First-principles data

HSE06 on r2SCAN geometries run on glassy InGaZnO₄, O atom (bonded to 2 In, 1 Ga and 1 Zn; 3.41 Å from the defect) at interstitial H (charge -1; as H on metal; nearest metals Zn at 1.7 Å, In at 1.9 Å, Zn at 2.7 Å, In at 2.9 Å and Ga at 3.3 Å) (remark: such values missed their lab check; a learned potential made the glass; usually not the lowest form at this charge; includes a lasting rearrangement of the glass) finished: ¹⁷O quadrupolar coupling constant C_Q = 1.59 MHz